Cu3Pt3NiSn (Amm2)
functional: r²SCAN
density of states within about 0.2 eV of the Fermi level: 0.524 states/eV per atom

Lu2Co2O3Se2 (I4/mmm)
functional: TM
remark: not the ground state
density of states within about 0.2 eV of the Fermi level: 0.356 states/eV per atom
spin polarisation near the Fermi level: -6.54 %
largest spin moment on one atom: 2.063 μB

Sc4As2SbSe (P2/m)
functional: mBEEF
density of states within about 0.2 eV of the Fermi level: 0.284 states/eV per atom

TiMoReSe6 (P3m1)
functional: rVV10
density of states within about 0.2 eV of the Fermi level: 0.495 states/eV per atom
largest spin moment on one atom: 0.269 μB

KBi2 (Fd-3m)
functional: LDA
remark: doubtful: the k-mesh, or the interpolation on it, may be too coarse
density of states within about 0.2 eV of the Fermi level: 0.301 states/eV per atom

MgHf2B6 (P6/mmm)
functional: HSE06
density of states within about 0.2 eV of the Fermi level: 0.132 states/eV per atom

NbMoAgAl5 (Pmm2)
functional: r²SCAN
density of states within about 0.2 eV of the Fermi level: 0.312 states/eV per atom

Ru8Si (I4/mmm)
functional: HSEsol
density of states within about 0.2 eV of the Fermi level: 0.605 states/eV per atom

Cu3FeSe2S2 (Cmm2)
functional: HSE06
density of states within about 0.2 eV of the Fermi level: 0.293 states/eV per atom
spin polarisation near the Fermi level: 98.51 %
largest spin moment on one atom: 3.471 μB

W2NiAl3 (R-3m)
functional: OFR2
density of states within about 0.2 eV of the Fermi level: 0.424 states/eV per atom

Ti3SnC (Pm-3m)
functional: LDA
density of states within about 0.2 eV of the Fermi level: 1.057 states/eV per atom

ordered Hf3Ge0.5Si0.5 (Pm-3)
functional: r²SCAN
density of states within about 0.2 eV of the Fermi level: 1.078 states/eV per atom
shear modulus (Hill average): 54.87 GPa
Young's modulus (Hill average): 143.1 GPa
elastic constant C11: 240.5 GPa
elastic constant C12: 62.23 GPa
elastic constant C44: 39.22 GPa